formula  symmetry  theory  highest polar longitudinal frequency [cm-1]
Mg2CoNb2O8  No. 15  r²SCAN+U and HSE06  865
Rb2As3  No. 69  r²SCAN and r²SCAN+rVV10  277
matlockite-type BaHBr  -  r²SCAN and r²SCAN+rVV10  970
Tm2O2(CN2)  No. 164  DFT (r2SCAN)  2240
UO2Cl2  Pnma  DFT (r2SCAN)  994
BiCrTiO6  No. 102  r²SCAN+U and HSE06  731
AlNbO4  No. 30  DFT (r2SCAN)  912
Ba2AlSbSe5  Cmc21  r²SCAN and r²SCAN+rVV10  393
SrAgSbTe3  No. 11  r²SCAN and r²SCAN+rVV10  162
RhAsTe  No. 198  DFT (r2SCAN)  264
SnO  P212121  DFT (r2SCAN)  612
BaCu2Se2  No. 139  DFT (r2SCAN)  166
Rb2PtH6  No. 225  DFT (r2SCAN)  1794
MgTiRhAl  No. 216  DFT (r2SCAN)  369
RbMnO2  No. 2  r²SCAN+U and HSE06  693
ordered Ba0.5Sr0.5S  No. 166  r²SCAN and r²SCAN+rVV10  275
La2Mo2O7  No. 88  r²SCAN+U and HSE06  639
Y2SnTe4  No. 12  r²SCAN and r²SCAN+rVV10  196
MgV2O2F6  P1  r²SCAN+U and HSE06  963
BaMn2P2  I4/mmm  PBEsol+U  313
Er2SiO4Se  No. 57  DFT (r2SCAN)  1007
Sr2Bi2O5  No. 11  DFT (r2SCAN)  668
SrMn(SeO4)2  No. 148  r²SCAN+U and HSE06  914
K2Ca(CO3)2  R-3m  DFT (r2SCAN)  1558